Q: What does r2SCAN give for CaLu2O4 (No. 63) (at 600 K)?
A: The frequency below which phonons contribute 50% of κL in 100 nm grains is 88 cm-1 and the frequency below which phonons contribute 90% of κL in 100 nm grains is 253 cm-1.